- Rb8Ge4Sb4O3S13I4 (P1): HSE06 hybrid DFT computed minimum direct band gap 1.06 eV
- barium indium niobate (Ba₂InNbO₆) (P4mm, #99): r²SCAN+rVV10 mass per unit volume 6.71 g/cm3, energy above the convex hull of competing phases 19 meV/atom, cohesive energy 6.06 eV/atom
- Ge₃Se₂Te (C2/m, #12): r²SCAN+rVV10 cell volume per atom 25.5 Å^3/atom
- CsNbSe₆W₂ (P6̄2m, #189), temperature: 600, bands: hse06, carriers: electrons, doping: 19: perturbation theory (r²SCAN) clamped-ion permittivity ε_∞ used for AMSET transport calculations 8.6
- CdNa₄P₂ (I2₁2₁2₁, #24): G0W0 with spin-orbit coupling computed electronic band gap 1.37 eV
- Au₃Sb₄Sc₂Y (I4̄2d, #122): r²SCAN+rVV10 magnetic moment per atom 0.00 μB per atom
- Ag₃LiNi₂O₆ (C2/m, #12): r²SCAN+U incompressibility 150 GPa
- GeHfS₄Sn (Pnma, #62), carriers: electrons: HSE06 hybrid DFT minimum eigenvalue of the electron effective mass tensor at the HSE06 level 0.24 m₀, HSE06 conduction-band effective mass in the heavy-mass direction 12.14 m₀, assured HSE06 electron DOS effective mass 1.70 m₀, N_v*K* (electrons, HSE06) 9.9, assured HSE06 conduction-band complexity factor 3.9, min[E_CB2(k) − E_CB1(k)] for k near the CBM (HSE06) 0.00 eV
- Be₂S₃Zn (Cmc2₁, #36): HSE06 hybrid DFT magnetic moment per atom 0.00 μB per atom
- NaBe2Bi2 (I4/mmm): r2SCAN meta-GGA magnetic moment per atom 0.00 μB per atom
- CdMg₃Sb₄ (P2₁, #4): r²SCAN+rVV10 shear modulus G 20 GPa, elastic modulus 53 GPa
- InLaS₂ (R3̄m, #166): r²SCAN+rVV10 ΔE_f -1.62 eV/atom
- Pb7Ti4Sn3O21 (R3): r2SCAN meta-GGA computed minimum direct band gap 2.87 eV
- RuSi₂ (P4/mmm, #123): r2SCAN meta-GGA ΔE_f -0.41 eV/atom [measured: RuSi2 (phase not stated): formation enthalpy = -16 kcal/mol (298 K)]
- BiGe₂O₆ (P3̄1m, #162): r²SCAN+rVV10, from the Fermi surface average Drude plasma frequency 2.94 eV
- Ga₁₂HgP₄Rb₄Sb₆ (I4̄3m, #217): r2SCAN meta-GGA ΔE_f -0.38 eV/atom